GeF4 in C2/c, #15; PBEsol+D3(BJ); theoretical band-gap energy 5.6 eV
ZnGaAlS4 in I-4, #82; HSE06@PBE; theoretical band-gap energy 4.0 eV